Simulation summary

1. MoSn<sub>2</sub> in I4/mcm, #140: HSE C<sub>33</sub> 289.1 GPa, C<sub>44</sub> 89.07 GPa, polycrystalline Poisson's ratio ν (Hill average) 0.213, isotropic aggregate V<sub>P</sub> 5.388 km/s, shear sound speed (polycrystalline) 3.252 km/s, θ<sub>D</sub> from the mean sound velocity 391.4 K
2. C<sub>2</sub>HfZr<sub>2</sub> in R-3m, #166: GGA-PBEsol C<sub>33</sub> 266.2 GPa, C<sub>44</sub> 49.86 GPa, isotropically averaged Drude plasma energy 3.073 eV, intraband plasma frequency ω<sub>p</sub> (E ∥ ab) 3.450 eV, free-carrier plasma energy in the c direction 2.130 eV, product of resistivity and electron mean free path, averaged over directions 21.59 10⁻¹⁶ Ω m²
3. SrZrAg2Zn2 in P-3m1: GGA-PBEsol C<sub>33</sub> 80.41 GPa, C<sub>44</sub> 12.24 GPa, isotropically averaged Drude plasma energy 4.066 eV, intraband plasma frequency ω<sub>p</sub> (E ∥ ab) 4.772 eV, product of resistivity and electron mean free path, averaged over directions 14.90 10⁻¹⁶ Ω m², resistivity–mean free path product in the basal plane 11.15 10⁻¹⁶ Ω m²
4. ZrAg3 in P63/mmc: GGA-PBEsol C<sub>33</sub> 217.4 GPa, C<sub>44</sub> 44.18 GPa, polycrystalline Poisson's ratio ν (Hill average) 0.428
5. As<sub>2</sub>F<sub>2</sub>O<sub>6</sub>Se in P-3, #147: rVV10 C<sub>33</sub> 35.22 GPa, C<sub>44</sub> 14.07 GPa, largest normal-mode wavenumber at the simulation cell's Brillouin-zone center 783.3 cm^-1, polycrystalline Poisson's ratio ν (Hill average) 0.240
6. AlGa<sub>6</sub>O<sub>12</sub>Sc in R-3, #148: BEEF-vdW C<sub>33</sub> 259.5 GPa, C<sub>44</sub> 89.17 GPa, largest normal-mode wavenumber at the simulation cell's Brillouin-zone center 696.7 cm^-1, polycrystalline Poisson's ratio ν (Hill average) 0.339, isotropic aggregate V<sub>P</sub> 7.071 km/s, shear sound speed (polycrystalline) 3.492 km/s
7. Ta2Nb4C3 in P3m1: GGA-PBEsol C<sub>33</sub> 464.6 GPa, C<sub>44</sub> 76.96 GPa, polycrystalline Poisson's ratio ν (Hill average) 0.313, isotropic aggregate V<sub>P</sub> 6.118 km/s, shear sound speed (polycrystalline) 3.189 km/s, θ<sub>D</sub> from the mean sound velocity 443.5 K
8. Cl<sub>6</sub>KV in R-3, #148: LDA C<sub>33</sub> 48.28 GPa, C<sub>44</sub> 14.41 GPa, polycrystalline Poisson's ratio ν (Hill average) 0.326, isotropic aggregate V<sub>P</sub> 3.732 km/s, shear sound speed (polycrystalline) 1.895 km/s, θ<sub>D</sub> from the mean sound velocity 226.1 K
9. AsRhTi in P-62m, #189: GGA-PBEsol C<sub>33</sub> 273.2 GPa, C<sub>44</sub> 86.78 GPa, polycrystalline Poisson's ratio ν (Hill average) 0.322, isotropic aggregate V<sub>P</sub> 5.994 km/s, shear sound speed (polycrystalline) 3.074 km/s, θ<sub>D</sub> from the mean sound velocity 418.2 K
10. BNaO<sub>4</sub>Ti in I-4, #82: HISS C<sub>33</sub> 123.2 GPa, C<sub>44</sub> 31.73 GPa, polycrystalline Poisson's ratio ν (Hill average) 0.254, isotropic aggregate V<sub>P</sub> 6.591 km/s, shear sound speed (polycrystalline) 3.785 km/s, θ<sub>D</sub> from the mean sound velocity 538.9 K
11. Ni<sub>2</sub>Si<sub>3</sub>Ta in P-4m2, #115: GGA-PBEsol C<sub>33</sub> 280.6 GPa, C<sub>44</sub> 58.60 GPa, polycrystalline Poisson's ratio ν (Hill average) 0.321, isotropic aggregate V<sub>P</sub> 5.844 km/s, shear sound speed (polycrystalline) 2.998 km/s, θ<sub>D</sub> from the mean sound velocity 414.0 K
12. Pt<sub>2</sub>Se<sub>4</sub>Te<sub>2</sub>Zr in P3m1, #156: rVV10 C<sub>33</sub> 42.67 GPa, C<sub>44</sub> 19.89 GPa, polycrystalline Poisson's ratio ν (Hill average) 0.257
13. Hf<sub>2</sub>Se<sub>4</sub>SnTe<sub>2</sub> in P3m1, #156: r2SCAN+rVV10 C<sub>33</sub> 33.50 GPa, C<sub>44</sub> 8.15 GPa, polycrystalline Poisson's ratio ν (Hill average) 0.252
14. Al<sub>3</sub>Ta<sub>2</sub>W in R-3m, #166: GGA-PBEsol C<sub>33</sub> 336.1 GPa, C<sub>44</sub> 125.2 GPa, isotropically averaged Drude plasma energy 3.812 eV, intraband plasma frequency ω<sub>p</sub> (E ∥ ab) 3.842 eV, free-carrier plasma energy in the c direction 3.751 eV, product of resistivity and electron mean free path, averaged over directions 13.27 10⁻¹⁶ Ω m²
15. Na<sub>2</sub>NbO<sub>4</sub>Rb in I-42m, #121: r²SCAN C<sub>33</sub> 47.60 GPa, C<sub>44</sub> 16.86 GPa, polycrystalline Poisson's ratio ν (Hill average) 0.301, isotropic aggregate V<sub>P</sub> 4.392 km/s, shear sound speed (polycrystalline) 2.342 km/s, θ<sub>D</sub> from the mean sound velocity 304.4 K
16. BrTeY in P4/nmm, #129: GGA-PBEsol C<sub>33</sub> 129.0 GPa, C<sub>44</sub> 24.72 GPa, polycrystalline Poisson's ratio ν (Hill average) 0.306, isotropic aggregate V<sub>P</sub> 4.043 km/s, shear sound speed (polycrystalline) 2.136 km/s, θ<sub>D</sub> from the mean sound velocity 238.2 K